DFT results

With HSE06, we obtain for Sr3CoC3PN2 (Pm) a ⟨dNN⟩ for N of 1.222 Å and a ⟨dNN⟩ for P of 1.693 Å.